1. the reaction Ru(CH3NC(CH3)NCH2)* → Ru* + CH3NC(CH3)NCH2* on Ru(10-15): RPBE//rev-vdW-DF2 (remark: the barrier may be too low, as DFT didn't follow the whole path) forward barrier E_a,fwd, referenced to the adsorbed reactant 1.08 eV
2. reaction Mo(C6H6)(CO)3* → Mo(cyclo[CCHCHCHCHCH])(CO)3* + H* on Mo(110): RPBE//rev-vdW-DF2 (remark: it probably has a faster way to split) forward barrier E_a,fwd, referenced to the adsorbed reactant 1.18 eV, transition-state energy relative to the gas-phase reactant -1.49 eV
3. the reaction cyclo[CH(O)CHCHCHCH]* → (Cp)* + O* on Rh(111) precovered with 9.9 O per nm², 1.01 nm² cell: r2SCAN+rVV10//rev-vdW-DF2 (remark: the same calculation in rev-vdW-DF2 missed its lab check on clean surfaces' barriers; the layer rearranges into a higher form than its reference, and a lower one may exist; the search may have missed a lower arrangement of the layer; the slab's lower magnetic state isn't used) forward barrier E_a,fwd, referenced to the adsorbed reactant 1.33 eV, reverse barrier height, E_b,rev, from products at infinite separation on the surface 1.74 eV, ΔE_TS relative to the clean surface (gas-phase reference for both) 2.62 eV